Simulation summary

ordered Hf$_{0.5}$Zr$_{0.5}$O$_{2}$ [Pc], $\mathrm{N_{i}}$, ordered alloy, lowest-energy configuration for each charge state / DD-r2SCAN (remark: the same atoms are lower as another defect; not checked against measurements) / lowest eigenvalue of the elastic dipole tensor in charge state -3, with the Fermi level at the VBM (positive for lattice expansion): 6.5 eV / middle eigenvalue of the elastic dipole tensor, charge state -3, E$_{F}$ at the valence band maximum (positive for lattice expansion): 17.2 eV / largest elastic dipole eigenvalue at charge -3, Fermi energy at the valence-band maximum (positive if the lattice expands): 27.3 eV
Si-I, $\mathrm{As_{Si}}$–$\mathrm{C_{Si}}$ pair, minimum-energy configuration at every charge state / DFT-HSE06 (remark: the pair may not be bound) / minimum principal component of the elastic dipole tensor for q = 0 (positive = expansive): -15.1 eV / median of the three elastic dipole tensor eigenvalues for the defect with charge 0 (positive when the crystal tends to expand): -15.1 eV / maximum eigenvalue of the elastic dipole tensor P$_{ij}$ for q = 0 (positive = expansive): 0.5 eV
3C-SiC [F$\bar{4}$3m], $\mathrm{C_{Si}}$–$\mathrm{O_{C}}$ pair, minimum-energy configuration at every charge state / DD-r2SCAN (remark: not checked against measurements) / lowest eigenvalue of the elastic dipole tensor in charge state +2, with the Fermi level at the VBM (positive for lattice expansion): -21.7 eV / middle eigenvalue of the elastic dipole tensor, charge state +2, E$_{F}$ at the valence band maximum (positive for lattice expansion): -21.7 eV / largest elastic dipole eigenvalue at charge +2, Fermi energy at the valence-band maximum (positive if the lattice expands): 4.4 eV
β-Ga$_{2}$O$_{3}$, $\mathrm{Zn_{Ga}}$, minimum-energy configuration at every charge state / DFT-HSE06 (remark: the supercell may bias an open shell's anisotropy; not checked against measurements) / minimum principal component of the elastic dipole tensor for q = 0 (positive = expansive): 3.4 eV / median of the three elastic dipole tensor eigenvalues for the defect with charge 0 (positive when the crystal tends to expand): 4.8 eV / maximum eigenvalue of the elastic dipole tensor P$_{ij}$ for q = 0 (positive = expansive): 4.8 eV
β-Si3N4 [P63/m], C on Si's site next to O on N's site, in its lowest form at each charge / DD-r2SCAN (remark: the supercell may bias an open shell's anisotropy; not checked against measurements) / minimum principal component of the elastic dipole tensor for q = 0 (positive = expansive): -19.1 eV / median of the three elastic dipole tensor eigenvalues for the defect with charge 0 (positive when the crystal tends to expand): -12.7 eV / maximum eigenvalue of the elastic dipole tensor P$_{ij}$ for q = 0 (positive = expansive): 3.1 eV
HfO$_{2}$ [Pca2$_{1}$], $\mathrm{Si_{Hf}}$, minimum-energy configuration at every charge state / DFT-r2SCAN (remark: the supercell may bias an open shell's anisotropy; not checked against measurements) / lowest eigenvalue of the elastic dipole tensor in charge state +1, with the Fermi level at the VBM (positive for lattice expansion): -11.7 eV / middle eigenvalue of the elastic dipole tensor, charge state +1, E$_{F}$ at the valence band maximum (positive for lattice expansion): -3.5 eV / largest elastic dipole eigenvalue at charge +1, Fermi energy at the valence-band maximum (positive if the lattice expands): 4.1 eV
cubic diamond (C), $\mathrm{N_{C}}$–$\mathrm{C_{i}}$ pair, minimum-energy configuration at every charge state / DFT-r2SCAN / minimum principal component of the elastic dipole tensor for q = 0 (positive = expansive): 11.6 eV / median of the three elastic dipole tensor eigenvalues for the defect with charge 0 (positive when the crystal tends to expand): 13.4 eV / maximum eigenvalue of the elastic dipole tensor P$_{ij}$ for q = 0 (positive = expansive): 60.0 eV
sapphire (Al$_{2}$O$_{3}$), $\mathrm{Be_{Al}}$–$\mathrm{Vac_{Al}}$ pair, lowest-energy state along the hop path / DFT-HSE06 (remark: the pair may not be bound; a rival form or path lies close; not checked against measurements) / lowest eigenvalue of the elastic dipole tensor in charge state -4, with the Fermi level at the VBM (positive for lattice expansion): -2.3 eV / middle eigenvalue of the elastic dipole tensor, charge state -4, E$_{F}$ at the valence band maximum (positive for lattice expansion): 17.2 eV / largest elastic dipole eigenvalue at charge -4, Fermi energy at the valence-band maximum (positive if the lattice expands): 21.6 eV
w-AlN, $\mathrm{Os_{Al}}$, minimum-energy configuration at every charge state / DD-r2SCAN (remark: not checked against measurements) / lowest eigenvalue of the elastic dipole tensor in charge state +1, with the Fermi level at the VBM (positive for lattice expansion): 4.5 eV / middle eigenvalue of the elastic dipole tensor, charge state +1, E$_{F}$ at the valence band maximum (positive for lattice expansion): 4.5 eV / largest elastic dipole eigenvalue at charge +1, Fermi energy at the valence-band maximum (positive if the lattice expands): 6.0 eV
InGaZnO4 [P2/m], Sn on Ga's site, with its cations ordered, in its lowest form at each charge / DD-r2SCAN (remark: not checked against measurements) / lowest eigenvalue of the elastic dipole tensor in charge state +1, with the Fermi level at the VBM (positive for lattice expansion): 7.5 eV / middle eigenvalue of the elastic dipole tensor, charge state +1, E$_{F}$ at the valence band maximum (positive for lattice expansion): 8.8 eV / largest elastic dipole eigenvalue at charge +1, Fermi energy at the valence-band maximum (positive if the lattice expands): 13.7 eV
sinoite (Si$_{2}$N$_{2}$O), $\mathrm{Cr_{Si}}$, minimum-energy configuration at every charge state / DFT-HSE06 (remark: the supercell may bias an open shell's anisotropy; not checked against measurements) / minimum principal component of the elastic dipole tensor for q = 0 (positive = expansive): 2.4 eV / median of the three elastic dipole tensor eigenvalues for the defect with charge 0 (positive when the crystal tends to expand): 5.0 eV / maximum eigenvalue of the elastic dipole tensor P$_{ij}$ for q = 0 (positive = expansive): 7.7 eV
bixbyite In2O3 [Ia-3], interstitial Mn, in the lowest form on its migration path / DFT-HSE06 (remark: the supercell may bias an open shell's anisotropy; not checked against measurements) / lowest eigenvalue of the elastic dipole tensor in charge state +2, with the Fermi level at the VBM (positive for lattice expansion): 10.0 eV / middle eigenvalue of the elastic dipole tensor, charge state +2, E$_{F}$ at the valence band maximum (positive for lattice expansion): 10.0 eV / largest elastic dipole eigenvalue at charge +2, Fermi energy at the valence-band maximum (positive if the lattice expands): 13.3 eV
tetragonal GeO$_{2}$, $\mathrm{W_{Ge}}$, minimum-energy configuration at every charge state / DFT-HSE06 (remark: the supercell may bias an open shell's anisotropy; not checked against measurements) / lowest eigenvalue of the elastic dipole tensor in charge state +1, with the Fermi level at the VBM (positive for lattice expansion): 7.1 eV / middle eigenvalue of the elastic dipole tensor, charge state +1, E$_{F}$ at the valence band maximum (positive for lattice expansion): 7.9 eV / largest elastic dipole eigenvalue at charge +1, Fermi energy at the valence-band maximum (positive if the lattice expands): 16.3 eV
α-quartz SiO2 [P3221], Sc on Si's site, in its lowest form at each charge / DD-r2SCAN (remark: not checked against measurements) / lowest eigenvalue of the elastic dipole tensor in charge state -1, with the Fermi level at the VBM (positive for lattice expansion): 0.8 eV / middle eigenvalue of the elastic dipole tensor, charge state -1, E$_{F}$ at the valence band maximum (positive for lattice expansion): 4.5 eV / largest elastic dipole eigenvalue at charge -1, Fermi energy at the valence-band maximum (positive if the lattice expands): 10.5 eV
ZrSiO$_{4}$ [I4$_{1}$/amd], $\mathrm{F_{O}}$–$\mathrm{H_{i}}$ pair, minimum-energy configuration at every charge state / DFT-r2SCAN (remark: not checked against measurements) / minimum principal component of the elastic dipole tensor for q = 0 (positive = expansive): -1.1 eV / median of the three elastic dipole tensor eigenvalues for the defect with charge 0 (positive when the crystal tends to expand): 2.3 eV / maximum eigenvalue of the elastic dipole tensor P$_{ij}$ for q = 0 (positive = expansive): 10.0 eV
wurtzite GaN [P6$_{3}$mc], $\mathrm{Ni_{i}}$, minimum-energy configuration at every charge state / DD-r2SCAN (remark: not checked against measurements) / minimum principal component of the elastic dipole tensor for q = 0 (positive = expansive): 14.8 eV / median of the three elastic dipole tensor eigenvalues for the defect with charge 0 (positive when the crystal tends to expand): 15.4 eV / maximum eigenvalue of the elastic dipole tensor P$_{ij}$ for q = 0 (positive = expansive): 19.5 eV
CaF2-type NiSi$_{2}$, $\mathrm{Hf_{Ni}}$ / RPBE (remark: not checked against measurements) / lowest principal elastic dipole moment (positive sign: defect expands the lattice): 19.2 eV / intermediate principal elastic dipole component (sign convention: positive = expansive): 19.8 eV / P$_{1}$ (elastic dipole principal values ordered P$_{1}$ ≥ P$_{2}$ ≥ P$_{3}$, positive for dilatation of the crystal): 19.8 eV
rutile SnO$_{2}$, $\mathrm{Cu_{Sn}}$, minimum-energy configuration at every charge state / DFT-HSE06 (remark: the supercell may bias an open shell's anisotropy; not checked against measurements) / lowest eigenvalue of the elastic dipole tensor in charge state -1, with the Fermi level at the VBM (positive for lattice expansion): -8.0 eV / middle eigenvalue of the elastic dipole tensor, charge state -1, E$_{F}$ at the valence band maximum (positive for lattice expansion): -5.7 eV / largest elastic dipole eigenvalue at charge -1, Fermi energy at the valence-band maximum (positive if the lattice expands): -4.7 eV
C-type Y$_{2}$O$_{3}$, $\mathrm{H_{i}}$, minimum-energy configuration at every charge state / DFT-r2SCAN (remark: not checked against measurements) / lowest eigenvalue of the elastic dipole tensor in charge state -1, with the Fermi level at the VBM (positive for lattice expansion): 2.1 eV / middle eigenvalue of the elastic dipole tensor, charge state -1, E$_{F}$ at the valence band maximum (positive for lattice expansion): 3.9 eV / largest elastic dipole eigenvalue at charge -1, Fermi energy at the valence-band maximum (positive if the lattice expands): 3.9 eV
θ-TaN, $\mathrm{Vac_{N}}$ / DFT-PBEsol (remark: a doubtful electronic state; not checked against measurements) / lowest principal elastic dipole moment (positive sign: defect expands the lattice): -2.0 eV / intermediate principal elastic dipole component (sign convention: positive = expansive): -2.0 eV / P$_{1}$ (elastic dipole principal values ordered P$_{1}$ ≥ P$_{2}$ ≥ P$_{3}$, positive for dilatation of the crystal): 1.7 eV
zinc-blende GaAs [F-43m], B on Ga's site next to a vacancy of Ga, in the lowest form on its migration path / DFT-PBEsol (remark: the same calculation in r2SCAN missed its lab check) / lowest eigenvalue of the elastic dipole tensor in charge state -3, with the Fermi level at the VBM (positive for lattice expansion): -17.8 eV / middle eigenvalue of the elastic dipole tensor, charge state -3, E$_{F}$ at the valence band maximum (positive for lattice expansion): -17.3 eV / largest elastic dipole eigenvalue at charge -3, Fermi energy at the valence-band maximum (positive if the lattice expands): -14.7 eV
m-ZrO$_{2}$, $\mathrm{Os_{Zr}}$, minimum-energy configuration at every charge state / DFT-HSE06 (remark: the supercell may bias an open shell's anisotropy; not checked against measurements) / lowest eigenvalue of the elastic dipole tensor in charge state -1, with the Fermi level at the VBM (positive for lattice expansion): -5.9 eV / middle eigenvalue of the elastic dipole tensor, charge state -1, E$_{F}$ at the valence band maximum (positive for lattice expansion): -1.6 eV / largest elastic dipole eigenvalue at charge -1, Fermi energy at the valence-band maximum (positive if the lattice expands): 3.5 eV
zincblende Si$_{0.5}$Ge$_{0.5}$, $\mathrm{P_{Ge}}$–$\mathrm{H_{i}}$ pair, ordered alloy, lowest-energy configuration for each charge state / DD-r2SCAN (remark: not checked against measurements) / minimum principal component of the elastic dipole tensor for q = 0 (positive = expansive): -1.5 eV / median of the three elastic dipole tensor eigenvalues for the defect with charge 0 (positive when the crystal tends to expand): -1.5 eV / maximum eigenvalue of the elastic dipole tensor P$_{ij}$ for q = 0 (positive = expansive): 3.0 eV